DFT results

[DFT-PBE] ZnAl2Se4 [I-4], Ge substituting for Al (site 1 of 2), 1 in 10: net spin magnetic moment per cell = 0.998 μ_B, largest atomic spin magnetic moment = 0.151 μ_B
[PBEsol+D3(BJ)] SnGeO4 [Pnc2, #30], neutral germanium monovacancy, 24-site supercell: net spin magnetic moment per cell = 4 μ_B, largest atomic spin magnetic moment = 0.392 μ_B
[PBEsol+D3] thortveitite-type In2Ge2O7 [C2/m, #12], nitrogen substituting for oxygen (site 2 of 3), 14.3% N-doped: net spin magnetic moment per cell = 1 μ_B, largest atomic spin magnetic moment = 0.740 μ_B
[DFT-PBE] ilmenite-type NbLiO3, fluorine substituting for oxygen, substitution level 1/24: net spin magnetic moment per cell = 1 μ_B, largest atomic spin magnetic moment = 0.356 μ_B
[PBEsol+D3] AlBa3As3 [Cmce, #64], neutral arsenic monovacancy (next to 1 Al), 28-site supercell (remark: doubtful: the moment doesn't fit the electron count, so bands are partly filled on this k-mesh): net spin magnetic moment per cell = 0.529 μ_B, largest atomic spin magnetic moment = 0.126 μ_B
[DFT-PBE] Ga3AlO6 [R3], N substituting for O (site 1 of 2), 16.7% N: net spin magnetic moment per cell = 1 μ_B, largest atomic spin magnetic moment = 0.525 μ_B
[PBEsol+U] rhodochrosite (MnCO3) [R-3c, #167], copper substituting for manganese, substitution level 1/8: net spin magnetic moment per cell = 4 μ_B, largest atomic spin magnetic moment = 4.280 μ_B
[PBE+U] TiGe3O8 [C2/m, #12], nitrogen substituting for oxygen (site 2 of 3), 4.17% N-doped: net spin magnetic moment per cell = 1 μ_B, largest atomic spin magnetic moment = 0.577 μ_B
[DFT-r2SCAN] Al3ScO6 [R3, #146], zinc substituting for scandium, substitution level 1/4: net spin magnetic moment per cell = 1 μ_B, largest atomic spin magnetic moment = 0.098 μ_B
[AM05] P2-type CoNaO2, manganese substituting for cobalt, substitution level 1/8 (remark: doubtful: the moment doesn't fit the electron count, so bands are partly filled on this k-mesh): net spin magnetic moment per cell = 2.144 μ_B, largest atomic spin magnetic moment = 2.363 μ_B
[DFT-PBE] CrSiTe3, neutral chromium on the silicon site in a sheet, 30-site supercell: net spin magnetic moment per cell = 20 μ_B
[DFT-PBE] α-cristobalite GeO2 [P4_12_12, #92], aluminum substituting for germanium, substitution level 1/8 (remark: doubtful): net spin magnetic moment per cell = 0.000 μ_B, largest atomic spin magnetic moment = 0.000 μ_B